{"formula": "amorphous In-Ga-Zn oxide (In:Ga:Zn = 2:1:3)", "case": "Zn atom (bonded to 4 O at 1.89 to 2.00 Å), defect-free, quenched sample 3", "xc": "r2SCAN with semicore states", "remark": "such values missed their lab check; a learned potential made the glass", "nuclear quadrupole coupling constant C_Q of ⁶⁷Zn [MHz]": -19.2}
{"formula": "periclase (magnesium oxide)", "case": "Ti-N pair (Ti_Mg–N_O), charge +2, spin 1/2, about C2v symmetry, nucleus: Mg with 5 O at 2.06 to 2.10 Å and 1 N at 2.25 Å, 2.25 Å from the atom with the most spin", "xc": "DD-PBE0 on HSE06 geometries", "remark": "the isotropic part lacks core polarization", "²⁵Mg Fermi contact term a_iso [MHz]": 1.85, "axial component b of the ²⁵Mg hyperfine tensor (A∥ = A_iso + 2b) [MHz]": -0.18}
{"formula": "cubic gallium phosphide", "case": "Si-Cd pair (Si_Ga–Cd_Ga), charge 0, atom: Cd with 4 P at 2.49 to 2.53 Å, part of the defect", "xc": "r2SCAN", "ground-state Bader charge of Cd [e]": 0.57}
{"formula": "ZnF2(110) surface", "case": "ligand transfer F* + SOCl2 → Cl* + SOFCl, which hands Cl to a top Zn atom (originally bonded to 5 F), 1.65 nm² cell", "xc": "transition-state theory on rev-vdW-DF2//r2SCAN+rVV10", "remark": "r2SCAN+rVV10 missed its lab check on barriers; a lower path may exist; the products lie above the transition state", "log10 of the rate per empty site in s⁻¹ for gas-phase reactant at 1 Torr crossing the barrier at 150 °C": 2.2, "log10 of the rate per empty site in s⁻¹ for gas-phase reactant at 1 Torr crossing the barrier at 250 °C": 1.9, "log10 of the rate per empty site in s⁻¹ for gas-phase reactant at 1 Torr crossing the barrier at 350 °C": 1.8, "log10 of the first-order rate constant in s⁻¹ for reaction of the adsorbed reactant at 150 °C": 4.6, "log10 of the first-order rate constant in s⁻¹ for reaction of the adsorbed reactant at 250 °C": 6.2, "log10 of the first-order rate constant in s⁻¹ for reaction of the adsorbed reactant at 350 °C": 7.3}
{"formula": "amorphous Ga-Zn-O with Ga:Zn = 5:1", "case": "Ga atom (bonded to 4 O; 3.10 Å from the defect) at interstitial H (charge +1; as a hydroxyl; nearest metals Ga at 2.3 Å, Ga at 2.8 Å, Ga at 2.9 Å, Zn at 2.9 Å and Ga at 3.1 Å)", "xc": "LAK on r2SCAN geometries", "remark": "such values missed their lab check; a learned potential made the glass; the sign means little, as η is near 1", "NQCC C_Q for Ga-71 [MHz]": 15.9}
{"formula": "h-boron nitride", "sg": "P6_3/mmc", "case": "Si-on-B substitution (Si_B), at the measured lattice, charge 0, spin 1/2, about C3v symmetry, nucleus: N with 3 B at 1.45 Å, 3.8 Å from the atom with the most spin, mean of 6 alike", "xc": "PBEsol on HSE06 geometries", "isotropic ¹⁴N hfcc [MHz]": 0.91, "¹⁴N dipolar HFCC A_dip (A∥ = A_iso + 2A_dip) [MHz]": 0.17, "¹⁴N quadrupole coupling constant e²qQ/h [MHz]": -0.12, "atomic spin population (Voronoi partitioning) [electrons]": 0.002}
{"formula": "interstitial H near the interface of Al2SiO5 on GaN(0001)", "case": "1.8 Å into the GaN from interface 1, the Ga face, (0001), of GaN against Al2SiO5, bonded to 1 N at charge +1, bonded to 1 Ga at charge -1, Fermi level at the VBM of GaN, against H2 molecules", "xc": "HISS", "remark": "one site in one model; the H stays a proton, with its electrons on the stack's own atoms; not checked against measurements", "E_f (q = 0) [eV]": 2.17}
{"formula": "hydrogenated amorphous silicon carbonitride (a-SiCN:H, 21 at.% H, Si46N32C26H28 cell)", "case": "reaction Si-H + HBr → Si-Br + H2 of one molecule with one Si-H bond, at one 1.49 Å bond picked for a low product, with the attacked Si bonded to 1 H, 2 N and 1 C, and the leaving H to 1 Si", "xc": "transition-state theory on r2SCAN+rVV10", "remark": "not checked against measurements; the glass is a bond-switching model; this glass's gap and easiest reactions may be those of defects; no tunnelling or back reaction", "intrinsic rate constant at 400 °C with the molecule in place at the bond (log10 of the value in s⁻¹)": 3.8, "log₁₀ of the pseudo-first-order rate constant per bond in s⁻¹, in equilibrium with gas at 1 bar and 400 °C": -3.0, "intrinsic rate constant at 900 °C with the molecule in place at the bond (log10 of the value in s⁻¹)": 7.5, "log₁₀ of the pseudo-first-order rate constant per bond in s⁻¹, in equilibrium with gas at 1 bar and 900 °C": 0.6}
{"formula": "hydroxylated monoclinic HfO2(-111) surface (2.3 terminal OH/nm², 2.3 bridging OH/nm²)", "case": "O atom (in C8H19HfO3; bonded to H and Hf, and to Hf of the surface) of the adsorbed product of the step O-Hf(OtBu)3* + H2O → O-Hf(OH)(OtBu)2* + tBuOH (earlier: Hf(OtBu)4 binds at O-H and loses OtBu as tBuOH), coverage 0.76 per nm²", "xc": "r2SCAN+rVV10", "remark": "the product may have lower forms", "d_O-H [Å]": 0.96, "d_O-Hf [Å]": 2.07, "adsorbate–substrate bond distance d(O–Hf) [Å]": 2.22, "vertical position with respect to the top non-H surface atom prior to adsorption [Å]": 0.4}
{"formula": "Ti2AlN", "sg": "P6_3/mmc", "case": "vacancy-mediated Ga diffusion, on Al's site, paired with a vacancy of Al", "xc": "r2SCAN", "remark": "not checked against measurements", "vacancy–solute binding energy, positive for attraction [eV]": 0.08}
{"formula": "adlayer of acac on Pt(111)", "case": "1.69 nm² cell, acac: acetylacetonate", "xc": "rev-vdW-DF2", "remark": "not checked against measurements", "E_f/adsorbate (mean) at 0.6 per nm², gas references CH4, H2O and H2 [eV]": 4.80, "E_f/adsorbate (mean) at 1.2 per nm², gas references CH4, H2O and H2 [eV]": 4.82, "E_f/adsorbate (mean) at 1.8 per nm², gas references CH4, H2O and H2 [eV]": 4.81, "E_f/adsorbate (mean) at 2.4 per nm², gas references CH4, H2O and H2 [eV]": 4.84, "E_f/adsorbate (mean) at 3.0 per nm², gas references CH4, H2O and H2 [eV]": 4.92, "E_f/adsorbate (mean) at 3.5 per nm², gas references CH4, H2O and H2 [eV]": 5.20}
{"formula": "bare Co(0001)", "case": "O atom (bonded to C, and to Co of the surface; one of 2 alike) of intact adsorbed tricarbonyl(1,3-cyclohexadiene)ruthenium, coverage 1.19 per nm²", "xc": "r2SCAN+rVV10", "d_O-C [Å]": 1.22, "adsorbate–substrate bond distance d(O–Co) [Å]": 2.19, "vertical position with respect to the top non-H surface atom prior to adsorption [Å]": 2.2}
{"formula": "MgZnO2 (Pmc21) with Ce on 12.5% of the Mg sites (2.6×10²¹ cm⁻³)", "case": "ordered alloy, periodic array of neutral dopants, at the undoped r2SCAN lattice, site symmetry m", "xc": "r2SCAN", "remark": "not checked against measurements", "mean NN distance dNN of Ce [Å]": 2.239, "d_min(Ce–NN) [Å]": 2.228, "max. Ce NN distance [Å]": 2.269, "displacement of the Ce atom from its ideal lattice site [Å]": 0.08, "net magnetisation per impurity atom [Bohr magnetons]": 1.08, "mean nearest-neighbour distance at the substitution site in the pristine host [Å]": 1.964}
{"formula": "pristine TiN (100) facet", "case": "N atom (in C6H18N3Zr; bonded to 2 C and Zr, and to Ti of the surface; one of 2 alike) of the adsorbed product of the step Zr(NMe2)4 → Zr(NMe2)3* + NMe2*, coverage 0.86 per nm²", "xc": "r2SCAN ΔSCF on r2SCAN+rVV10 geometries", "remark": "not checked against measurements; the program warned about the relaxation's electronic state; the product may have lower forms; the hole is probably overscreened in this small cell", "N 1s binding energy plus the adsorbate-free surface's work function, minus the 1s binding energy of N bonded to 2 C and Zr in gas-phase Zr(NMe2)4 [eV]": -1.00, "final-state (screening) part of the N 1s shift (relative to N bonded to 2 C and Zr in gaseous Zr(NMe2)4, after adding the adsorbate-free surface's work function) [eV]": -1.93}
{"formula": "NbSi2", "sg": "P6222", "case": "C40 structure, in shear on (0001) along [-12-10], other stresses relaxed", "xc": "r2SCAN", "lowest Christoffel eigenvalue ρv² over all propagation directions at 21% shear strain [GPa]": 8.0}
{"formula": "cubic zinc telluride", "case": "F-on-Te substitution (F_Te), charge +1, F relaxed off the site, no free-carrier scattering, 1e20 defects/cm³", "xc": "HSE06 (partly with r2SCAN force constants) + T-matrix and Boltzmann transport", "remark": "the same calculation in r2SCAN missed its lab check on dopants that give free carriers; the defect's scattering is probably a little low", "phonon thermal conductivity at 200 K [W m⁻¹ K⁻¹]": 8.67, "phonon thermal conductivity at 400 K [W m⁻¹ K⁻¹]": 5.63, "phonon thermal conductivity at 600 K [W m⁻¹ K⁻¹]": 4.17}